Compound & System & Functional & Zn-Cl internuclear distance for the bond formed in going from reactants to products [Å] & Mayer bond index of the Zn-Cl bond that the reaction creates \\
\hline
precursor complex in the gas-phase ligand metathesis of Mo(C$_2$H$_5$)Cl$_3$ with Zn(C$_2$H$_5$)$_2$ giving Mo(C$_2$H$_5$)$_2$Cl$_2$ and Zn(C$_2$H$_5$)Cl & triplet state & ωB97X-V & 2.82 & 0.12 \\